(100) surface of Si₀.₅Ge₀.₅ in the 2×1 reconstruction with one H at each end of every dimer, etch step (*Si)GeF3 + HF(g) + H2O(g) → *SiH + GeF4(g) + H2O(g) (HF breaking the last Ge-Si back bond, with H2O as the proton's relay; once the site has reacted with 2 HF), surface Ge with pre-reaction bonds to F of 1.73, 1.75 and 1.75 Å and to Si of 2.39 Å, of which the 2.39 Å one breaks, lateral cell area 1.22 nm² / HSE06-D3(BJ)//r²SCAN+rVV10 (remark: its k-points omit Γ, so the gap may be too wide; may include the relief of strain in an etched pit; one random arrangement of the alloy) / calculated thin-slab band gap including surface states after the reaction step and removal of any gaseous product 2.24 eV / highest occupied orbital energy ε_HOMO of the slab relative to E_vac (post-step, any volatile product removed) -5.29 eV / lowest unoccupied energy level of the slab relative to vacuum after the reaction step and removal of any gaseous product -3.06 eV
hydroxylated (101) face of α-cristobalite (SiO₂) bearing 4.9 Q³ silanols per nm², etch step (*NH)SiF(CH3)2 + HF(g) + NH3(g) → *NH2 + NH3(g) + SiF2(CH3)2(g) (HF breaking the last Si-N back bond, with NH3 as the proton's relay), periodic slab with a lateral area of 1.63 nm² / r²SCAN+rVV10 / calculated energy gap E_g of the thin slab with its surface states prior to the reaction 6.01 eV / calculated thin-slab band gap including surface states after the reaction step and removal of any gaseous product 6.04 eV